Simulation summary

Q: What does r²SCAN+rVV10 give for IrGe2 [Cmce]?
A: The volume is 16.3 Å³ per atom.

Task: estimate the r²SCAN result for Y2GaAl5 [Amm2].
Answer: bulk modulus 75 GPa

Task: estimate the r²SCAN result for TmMg7Pd8Sn8 [F-43m] (remark: 4f moments left out).
Answer: magnetic moment 0.00 μB per atom

Q: What does r²SCAN+U give for Rh11VO18 [Pc]?
A: The density is 8.04 g/cm³ and the energy above competing phases is 17 meV/atom.

Q: What does r²SCAN+rVV10 give for CdZnInOF5 [Pc]?
A: The density-of-states mass of the electrons is 0.38 mₑ, the density-of-states mass of the holes is 13.62 mₑ, the electrons' least distance to the next band, among the states near their edge is 1.96 eV, the electron mass in the lightest direction is 0.37 mₑ, the electron mass in the heaviest direction is 0.41 mₑ and the distance from the electrons' edge to the other spin's is 0.00 eV.

Q: What does the Bethe-Salpeter equation (on r²SCAN's bands) give for In3Sn(PF6)3Cl2 [P1] (gap: G0W0)?
A: The binding energy of the lowest singlet exciton by the Bethe-Salpeter equation is 1.355 eV, the height of the first bright exciton above the lowest singlet is 0.000 meV, the separation of the lowest singlet from the first that isn't dark is 0.000 meV, the total oscillator strength of the first bright exciton is 0.80 per nm³, the best-polarised oscillator strength of the first bright exciton is 2.4 per nm³ and the height of the lowest singlet exciton above the lowest triplet is 1014.3 meV.

Q: What does r²SCAN+rVV10 give for La2ZrS5 [Pnma]?
A: The computed band gap is 1.40 eV.

Task: estimate the Boltzmann equation in r²SCAN+U result for Ni9O10 [P-1] (remark: without scattering by spins).
Answer: ratio of the best direction's lattice thermal conductivity to the worst's at 300 K by the Boltzmann equation in r2SCAN+U 1.28, lattice thermal conductivity in its worst direction at 300 K by the Boltzmann equation in r2SCAN+U 10.48 W/(m K) and mean lattice thermal conductivity in r2SCAN+U at 300 K 12.21 W/(m K)

Task: estimate the r²SCAN result for the CaV2O6 (10-1) surface [C2/m].
Answer: surface energy 0.55 J/m²

Task: estimate the r²SCAN+D4 result for BiSbS3 [Pnma].
Answer: volume 25.0 Å³ per atom

Q: What does Boltzmann equation in r²SCAN+rVV10 give for TlCuS [P4/nmm] (temperature: 300)?
A: The mean width of the phonons, as a share of their frequency, at 300 K by the Boltzmann equation in r2SCAN is 20.40 %.

Q: What does r²SCAN+rVV10 give for Bi3Te [P-3m1]?
A: The magnetic moment is 0.00 μB per atom.